DFT results

HSE06 run on o-HfO₂ (Pca2₁, #29), Sc-for-Hf substitution paired with a C-for-O substitution, charge 0, spin 1/2, on the O site with 3 Hf at a mean 2.10 Å, about C1 symmetry, nucleus: Hf with 6 O at 2.09 to 2.36 Å and 1 C at 2.21 Å, 2.21 Å from the atom with the most spin (remark: this charge is never the stable one; the electron may be partly the host's own; the isotropic part lacks core polarization) finished: ¹⁷⁷Hf isotropic hyperfine parameter a_iso = 34.5 MHz, axial part (A∥ − A_iso)/2 of the ¹⁷⁷Hf hyperfine tensor = 7.22 MHz